We ran ωB97X-D3(BJ) on the gas-phase addition MoO2(acac)2 + Si2H6 → Mo(SiH3O)2(acac)2 (acac: acetylacetonate) and found that its internuclear distance R(Si–Si) of the broken bond in the product structure is 4.88 Å, its bond order (Mayer) of the cleaved silicon–silicon bond in the reaction product is 0.00, its newly formed Si–O bond distance in the product is 1.64 Å, its Hirshfeld charge on Mo in the product is 0.81 e and its reaction-centre Si charge in the product by Hirshfeld partitioning is 0.35 e.

When the second transition state (TS2) of Si–Si bond oxidation by H₂O₂ in water, Si(OH)₃–SiH₂F cluster model of Si (3 further explicit waters, etchant at 1 mol/L, multistep oxidation; at this point: 2 Si-O bonds form, Si-Si breaks, O-O breaks and H transfer) is calculated with B3LYP-D4/C-PCM, the r(Si–Si_leaving) is 2.422 Å, the absolute value of the imaginary frequency is 383 cm-1, the silicon–oxygen separation along the forming bond is 2.475 Å and the forming bond–leaving group bond angle is 43 degrees.